Simulation summary

* amorphous Ga-Zn oxide (Ga:Zn = 2:1), Ga atom (neighbours O at 1.83, 1.86, 1.87 and 1.88 Å; nearest metal Zn at 3.02 Å; 4.62 Å from the defect) at an O vacancy (charge +1; the missing O was bonded to 2 Ga and 1 Zn; nearest metals Ga at 1.9 Å, Zn at 2.5 Å, Zn at 2.9 Å, Ga at 3.2 Å and Ga at 3.5 Å): LAK on r²SCAN geometries (remark: a learned potential made the glass; this form is never the stable one in HSE06) net s spin on the atom (in its PAW sphere) 0.012 electrons, net p spin on the atom (in its PAW sphere) 0.011 electrons, net d spin on the atom (in its PAW sphere) 0.001 electrons
* nickel silicide (NiSi) (space group Pnma), unsupported 0.67-nm-thick nanosheet with (010) faces, made, 4 layers of atoms, upper face decorated with ordered chlorine adatoms at an areal density of 3.5 nm⁻²: DFT (r2SCAN) (remark: this method missed its lab check on elements' work functions) work function (mean of the top and bottom faces) 5.00 eV
* BN (space group F-43m), copper substitutional on boron, charge 0, spin 1, about C2v symmetry, nucleus: N with 3 B at 1.49 to 1.53 Å and 1 Cu at 1.79 Å, 1.79 Å from the atom with the most spin, mean of 2 alike: r²SCAN on HSE06 geometries (remark: in a test radical the isotropic part was over 25% off the all-electron value) isotropic ¹⁴N hyperfine coupling a 4.10 MHz, axial ¹⁴N hyperfine coupling b (A∥ = a + 2b) 3.49 MHz
* a single Au adatom on Ir(111) under 3% of biaxial compression: transition-state theory on PBEsol with r²SCAN+rVV10's prefactor (remark: not checked against measurements; only a scale, as the barrier is under 3 kT) rate per path of hopping in the easiest direction (400 °C) 8.5e+10 s⁻¹
* clean Si(001)-(2×1), reaction Ge2H6(g) → Ge2H5* + H* (dissociative adsorption) at neighbouring atoms of two dimers in one row (bare Ge and bare Ge), surface supercell of 2.36 nm²: RPBE//r²SCAN+rVV10 (remark: not checked against measurements) adsorption energy before reaction (negative if bound) 0.01 eV
* hexagonal La2O3 (space group P-3m1), Si on La's site next to interstitial O, charge +2, spin 1/2, about Cs symmetry, nucleus: La with 8 O at 2.31 to 3.20 Å, 2.59 Å from the atom with the most spin, mean of 2 alike: DD-PBE0 on HSE06 geometries net spin on the atom (in its Voronoi cell) -0.001 electrons
* Zn_5 on clean Si(100)-p(2×2) with buckled dimers, adsorbed without reacting with the surface: DFT-PBEsol (remark: the same calculation in r2SCAN+rVV10 missed its lab check) energy of the heaped or upright form less the flat-lying form 0.73 eV
* bare (101) surface of anatase TiO₂, ordered monolayer of the carboxylic acid C7HF5O2 (R-COOH → RCOO* + H*, R = pentafluorophenyl, H* on a surface anion), 1-molecule cell, 2.58 molecules/nm²: r²SCAN+rVV10 on rev-vdW-DF2 geometries (remark: this kind of calculation missed its lab check; such changes were mostly too negative) change in work function on coating (the step in the vacuum level, with no band bending) -0.60 eV
* reaction Cu(CH3)* → Cu* + CH3* on Al/Cu-terminated η2-CuAl(001) (axes b < c < a): r²SCAN+rVV10//rev-vdW-DF2 (remark: this method puts whole depositions too far uphill) reaction energy (each species adsorbed separately) 0.32 eV
* α-cristobalite SiO₂(101) surface with 4.9 single silanol groups per nm², band of the rock of CH3 bonded to C (mixed with the skeletal bend at C bonded to three C and O; skeletal bend at Hf bonded to two Cl and three O; the 5th highest in wavenumber of 5 such; one mode per cell) at the reacting site after the step O-HfCl3* + tBuOH → O-HfCl2(OtBu)* + HCl (earlier: HfCl4 binds at O-H and loses Cl as HCl), simulation cell of 1.6 nm²: r²SCAN+rVV10 (remark: not checked against measurements; the product may have lower forms) infrared intensity (per cell, field normal to the surface) 2.0 km/mol
* niobium arsenide (NbAs) (space group I4₁md), unsupported 1.13-nm-thick nanosheet with (112) faces, made, 10 atomic planes, asymmetric terminations, Nb-terminated upper surface with an ordered array of 3.2 O adatoms per nm², 300 K, current parallel to [1-10]: RPBE on rescaled r²SCAN geometries (remark: not checked against measurements; functionals differ widely on its moments) ballistic conductance per width 1.69 G₀/nm, ballistic conductance per cross-sectional area 0.115 ×10¹⁵ S/m², ratio to the bulk's ballistic conductance per area 1.91, ratio to the bulk's conductivity (at the same constant relaxation time) 0.533, ratio to the clean film's ballistic conductance (along the same crystal direction) 0.866
* F_O-doped Zn₂SnO₄ (P₄₁₂₂) at 3.12% site fraction, 1.5×10²¹ F/cm³, neutral dopants in a periodic cell, adjacent to 3 Zn and 1 Sn, pure-host r2SCAN lattice, point group 1 at the site, spin-orbit coupling excluded: TASK on r²SCAN geometries (remark: the same calculation in HSE06 missed its lab check; another form is close in energy, and other methods may prefer it) Fermi level above the valence band edge 4.059 eV, rise of the absorption edge 1.165 eV, optical effective mass of the electrons 0.492 m_e, unscreened plasma energy 2.08 eV
* TiCpCl3 adsorbed on Al-terminated γ-TiAl(110) precovered with 17.5 Al per nm², A = 1.37 nm²: RPBE//rev-vdW-DF2 (remark: the same calculation in rev-vdW-DF2 missed its lab check on clean surfaces; an adsorbed state may be short-lived) adsorption energy (negative if bound) 0.05 eV
* a-InGaZnO (In:Ga:Zn = 2:1:2), Zn atom (bonded to 4 O; 2.32 Å from the defect) at an O vacancy (charge 0; the missing O was bonded to 1 In and 3 Zn; nearest metals Zn at 1.5 Å, In at 1.9 Å, Zn at 2.3 Å, Zn at 2.5 Å and Zn at 3.7 Å): DFT (r2SCAN) (remark: such values missed their lab check; a learned potential made the glass) quadrupole coupling C_Q of ⁶⁷Zn -21.5 MHz, field-gradient asymmetry η 0.72
* reaction H2* + Cl* → HCl* + H* on Ru/Si-terminated CsCl-type RuSi(110) precovered with 8.2 Cl per nm², A = 0.97 nm²: harmonic transition-state theory on RPBE//rev-vdW-DF2 (remark: the surface itself rearranges; the layer rearranges into a lower form than its reference; the layer has a lower arrangement that the search missed; the layer rearranges into a higher form than its reference, and a lower one may exist; the search may have missed a lower arrangement of the layer) log10 of the backward rate constant in s⁻¹ (300 °C, per site at unit coverages) -1.8
* V_Ga near the interface of pseudomorphic In₀.₅Ga₀.₅As on InP(001), In₀.₅Ga₀.₅As side of interface 1, depth 2.3 Å, 4 As first neighbours: hybrid DFT (HSE06) (remark: one site in one model; the defect moves or rebonds away from this site; not converged with the cell's size; this method missed its lab check) effective correlation energy U (charge +2) -0.71 eV, effective correlation energy U (charge +1) 1.21 eV, effective correlation energy U (charge 0) 0.06 eV, effective correlation energy U (charge -1) -0.54 eV, effective correlation energy U (charge -2) 0.37 eV